Calculated properties

CH₂C(CH₂)OH on Ni(111)
functional: rev-vdW-DF2
shortest C-Ni distance (adsorbate C, surface Ni): 1.98 Å
longest C–H bond in the adsorbed species: 1.13 Å
r_max(C–C), adsorbate-internal bonds: 1.46 Å
d_C–O of the adsorbed species: 1.36 Å
d_O–H of the adsorbed species: 0.98 Å

CNH₂ on Ir(111)
functional: rev-vdW-DF2
remark: this method missed its lab check
ΔE_form with CH₄, NH₃ and H₂ gases as the energy reference: 0.47 eV

amorphous InGaZnO₄ quenched at 3 K/ps, Ga atom (neighbours O at 1.79, 1.81, 1.84 and 1.90 Å; nearest metal Ga at 2.94 Å), defect-free, quenched sample 3
functional: LAK ΔSCF on r2SCAN geometries
remark: not checked against measurements; a learned potential made the glass
ΔEB(Ga 2p) with respect to the pristine-film Ga average: -0.27 eV

ScSi(010) slab with one As atom substituted at the Si site 2.1 Å below its Sc-terminated surface, axes c < a < b
functional: RPBE on rescaled rev-vdW-DF2 geometries
remark: the same calculation in rev-vdW-DF2 missed its lab check on pure metals
E_form(As_Si) with respect to AsH₃(g) − 3/2 H₂(g) and solid Si: -0.57 eV
segregation energy ΔE_seg referenced to a like site 5.4 Å beneath the surface (negative values favour this site): -0.02 eV

gas-phase reaction TiCl3(NEt2) → TiCl2(NEt2) + Cl
functional: PBE0-D3(BJ)
bond dissociation enthalpy, ΔH_298: 400.5 kJ/mol
ΔS_rxn at 298 K and 1 bar: 141 J/(mol K)

clean alpha-Al₂O₃ (0001), band of the Hf-Cl stretch of Cl bonded to Hf (one mode per cell) at the reacting site after the step HfCl4 → HfCl3* + Cl*, 1.4 nm² cell
functional: PBEsol
remark: not checked against measurements; the product may have lower forms; less sure, as it couples to atoms that were held
absolute IR intensity A per cell (E-field perpendicular to the surface): 14 km/mol

neutral complex [NbF₄(OH)(H₂O)] in water, distorted octahedral, singlet
functional: B3LYP-D4/C-PCM with no outer waters
highest harmonic frequency: 3808 cm-1

gas-phase reaction TaCl5 + H2O → TaCl4(OH) + HCl
functional: transition-state theory on r2SCAN-D4//PBE0-D3(BJ)
remark: not checked against measurements; the barrier from the reactants' complex may be much higher
log10(k′/s⁻¹), with k′ the pseudo-first-order rate constant at 100 Pa co-reactant and 200 °C: 3.1
log10(k′/s⁻¹), with k′ the pseudo-first-order rate constant at 100 Pa co-reactant and 300 °C: 3.1
log10(k′/s⁻¹), with k′ the pseudo-first-order rate constant at 100 Pa co-reactant and 400 °C: 3.1

reaction CH3C* → CH3* + C* on Si-terminated HfSi(210) (axes b < c < a)
functional: harmonic transition-state theory on RPBE//rev-vdW-DF2
remark: the surface itself rearranges
log10(k_rev/s⁻¹) at 300 °C, per site at unit coverages: 8.6

monoclinic HfO₂, Cr on the Hf site (Cr_Hf), net spin 3 μB at charge -1 and 4 μB at charge -2
functional: HSE06
remark: one vibration describes it poorly; such barriers missed their lab check, and real ones can be far lower
classical electron-capture energy barrier from the crossing of the configuration-coordinate curves, initial charge -1: 0.01 eV
Marcus activation energy for electron capture by the defect in charge state -1: 0.05 eV

IrO₂(110) at zero adsorbate coverage, etch step HCl(g) → Cl (on 1 Ir) + H (on 1 O) (HCl splitting its H-Cl bond, starting over Ir and O), 1.20 nm² cell
functional: r2SCAN+rVV10
remark: not checked against measurements
ΔE_rxn (separated reactants → product): -3.00 eV

diamond cubic Si, substitutional Mn dopant (Mn_Si), net spin 2 μB at charge +1 and 3 μB at charge 0
functional: r2SCAN
remark: may be a broken-symmetry spin state; from an extrapolated curve; such barriers missed their lab check, and real ones can be far lower
classical hole-capture energy barrier from the crossing of the configuration-coordinate curves, initial charge 0: 0.01 eV

NiAl(110) (clean surface), F atom (bonded to C) of intact adsorbed CF, coverage 1.08 per nm²
functional: PBEsol ΔSCF on r2SCAN+rVV10 geometries
remark: its lab check passed, but had no case like this; at best metastable, as a reacted form is lower
F 1s core-level binding energy relative to EF (calibrated against one experimental peak): 684.98 eV

H at an interstitial site in amorphous In-Ga-Zn oxide (In:Ga:Zn = 1:3:6 at. ratio), 154-atom sample no. 2
functional: HISS
remark: a learned potential made the glass; not checked against measurements
(+1/-1) transition level below the conduction band minimum (most stable site for each charge state, hydride only for charge -1): -0.21 eV
trap depth below EC of the (+1/-1) level, with the energetically preferred site taken for each charge: -0.01 eV

ZrO₂:Ge (Pca2₁, Ge on 9.38% of cation sites), stress-free, one quasi-random Zr29Ge3O64 cell
functional: r2SCAN+rVV10
remark: the polar phase is strongly distorted
effective number of nearest neighbors of Ge: 5.3
mean bond length of germanium atoms: 1.897 Å
effective number of nearest neighbors of Zr: 6.3
mean bond length of zirconium atoms: 2.129 Å
effective number of nearest neighbors of O: 3.1
mean bond length of oxygen atoms: 2.098 Å

hydrogen-passivated Si₀.₅Ge₀.₅(100)-(2×1) surface with a single H on every dimer atom, reaction Ge-H* + aniline → Ge-NHPh* + H2, 1.22 nm² cell
functional: rev-vdW-DF2//r2SCAN+rVV10
remark: r2SCAN+rVV10 missed its lab check on barriers; from a constrained structure, not a true saddle; one random arrangement of the alloy
activation energy Ea referenced to the adsorbed state: 1.93 eV
transition-state energy relative to the separated reactants: 1.54 eV

isolated slab with 8 metal-atom layers built from bulk ferroelectric Pca21 Hf₀.₅Zr₀.₅O₂ in the (111) orientation, polar axis c, Hf and Zr in alternate planes, bare
functional: LDA on r2SCAN+rVV10 geometries
remark: not checked against measurements; includes the effect of the field from its faces' net charge
surface excess energy per unit area relative to the parent crystal, averaged over both sides: 1.684 J m⁻²
relative energy ΔE referenced to monoclinic P21/c bulk: 341.5 meV per cation

zinc-blende InAs (space group F-43m), interstitial Cu (Cuᵢ), charge +1, no free-carrier scattering, 1e20 defects/cm³
functional: HSE06 (partly with r2SCAN force constants) + T-matrix and Boltzmann transport
remark: the same calculation in r2SCAN missed its lab check on dopants that give free carriers; the defect's scattering is probably a little low; rough, as an atom is too loosely held to be harmonic
mode-averaged phonon-defect scattering rate at 0.5 THz with only the interatomic force constants (IFCs) perturbed: 0.058 ns⁻¹
mode-averaged phonon-defect scattering rate at 1 THz with only the interatomic force constants (IFCs) perturbed: 27 ns⁻¹
mode-averaged phonon-defect scattering rate at 1.5 THz with only the interatomic force constants (IFCs) perturbed: 33 ns⁻¹
mode-averaged phonon-defect scattering rate at 2 THz with only the interatomic force constants (IFCs) perturbed: 39 ns⁻¹

FeSi-type RuSi, interstitial Fe (Feᵢ)
functional: r2SCAN with HSE06 band edges
remark: a lower state may be missing; a further charge may be stable; this method missed its lab check
highest stable defect charge state: 2 e

S⁻ + MoF₂⁺ ion-pair channel of gas-phase MoSF₂ under electron impact
functional: B2GP-PLYP-D3(BJ)//ωB97X-D3(BJ)
remark: not checked against measurements; spin-contaminated
thermochemical reaction threshold ΔE(0 K): 11.43 eV

cubic AlP, interstitial B (Bᵢ)
functional: r2SCAN
dNN(B–P) at q = +3: 1.96 Å
dNN(B–P) at q = +1: 1.72 Å
dNN(B–P) at q = 0: 2.03 Å

Si₃H₈(ad) + Cl(ad) → SiH₃SiH₂SiH₂(ad) + HCl(ad) on IrSi(011) (Si termination, b < a < c)
functional: rev-vdW-DF2
remark: not checked against measurements; an adsorbate has partly split
reaction energy at infinite separation of the adsorbed species: -0.73 eV

Nb substituting for Mo in free-standing monolayer MoSi₂N₄
functional: r2SCAN+rVV10
remark: not checked against measurements
formation energy of the neutral defect, referenced to bcc Nb and bcc Mo: -0.32 eV

LaRh₃B₂ (space group P6/mmm), r2SCAN structure
functional: r2SCAN + Boltzmann transport with a constant mean free path
remark: this method missed its lab check; so anisotropic that a polycrystal's value can lie far from the mean
ordinary RH at 295 K (H ∥ a, low-field limit, negative if electron-like): 2.27 ×10⁻¹⁰ m³/C
ordinary weak-field Hall coefficient at 295 K with the field along the c axis (negative for electron-like carriers): 6.58 ×10⁻¹⁰ m³/C
orientationally averaged weak-field ordinary Hall coefficient at 295 K: 3.71 ×10⁻¹⁰ m³/C

Ru (space group P6₃/mmc), substitutional In on the Ru site at the maximum of the generalized stacking fault energy (GSFE) curve for 1/3[1-100] slip on the (0001) plane
functional: r2SCAN
indium Bader net charge at the nearest site to the fault plane: 0.55 e
distance between indium and its closest atom, for In on the site nearest the fault plane: 2.695 Å
Bader charge of In far from the fault: 0.58 e
dNN(In) far from the fault: 2.726 Å
ΔV_rel at a site remote from the fault plane: 5.6 Å³

4H-SiC, Ag on the Si site (Ag_Si), on the hexagonal site of Si, net spin 1 μB at charge -2 and 0 μB at charge -3, in a metastable form at charge -3
functional: r2SCAN
remark: such barriers missed their lab check, and real ones can be far lower
classical electron-capture energy barrier from the crossing of the configuration-coordinate curves, initial charge -2: 0.02 eV
Marcus activation energy for electron capture by the defect in charge state -2: 0.02 eV

a shorted capacitor of wurtzite Al0.67Sc0.33N (0001) between V(001) electrodes, 8 cation planes thick, ordered alloy with zigzag chains of the rarer cation, bcc V strained to fit the film, single domain
functional: PBEsol with a finer k-mesh on r2SCAN+rVV10 geometries
remark: the same calculation in r2SCAN+rVV10 missed its lab check; the electrode is strained by up to 5.4%; an interface reacted; a band edge is near the Fermi level in r2SCAN+rVV10, so carriers may spill into the film; includes any change in the interface's bonding
change in electron barrier height on polarisation reversal (pointing away from the electrode minus towards it): 0.72 eV

reaction SiCl* + H* → HCl* + Si* on Si-terminated NbSi₂(10-12)
functional: harmonic transition-state theory on RPBE//rev-vdW-DF2
log10 k_fwd (s⁻¹ per site, unit coverages) at 200 °C: -6.1
log10 k_fwd (s⁻¹ per site, unit coverages) at 300 °C: -2.8
log10 k_fwd (s⁻¹ per site, unit coverages) at 400 °C: -0.4
log10(k_rev/s⁻¹) at 300 °C, per site at unit coverages: 7.7

first intermediate in the aqueous cleavage of the Si-O bond of SiH2(OH)-OSiH3 (a cluster model of hydrogen silsesquioxane) by HF, 3 further explicit waters, etchant at 1 mol/L, associative path; at this point: adduct
functional: B3LYP-D4/C-PCM
distance between the central Si and the leaving O: 1.795 Å
new Si–F bond length: 1.759 Å
∠(new ligand–central atom–leaving group): 179 deg

conversion of Al(N(CH₃)₂)F(ad) to AlF(ad) + N(CH₃)₂(ad) on the mixed Al/Ir termination of IrAl(110)
functional: r2SCAN+rVV10//rev-vdW-DF2
remark: the same calculation in rev-vdW-DF2 missed its lab check
activation barrier relative to the adsorbed reactant: 0.71 eV

reaction 3 Ir(C2H4)2Cp(g) + 10 SiH2I2(g) → Ir3Si5(s) + 3 CpH(g) + 5 SiI4(g) + 6 C2H4(g) + 17/2 H2(g)
functional: ωB97M(2) with measured sublimation enthalpies and rev-vdW-DF2's formation energy of the solid
remark: the same calculation in ωB97M-V missed its lab check
ΔH_rxn(298 K): -2.97 eV

gaseous 1,2,4,5-C6H2F4, name: 1,2,4,5-tetrafluorobenzene
functional: ωB97M-V//ωB97X-D3(BJ)
remark: not checked against measurements; the ion is at best metastable
vertical detachment energy of the anion: 0.29 eV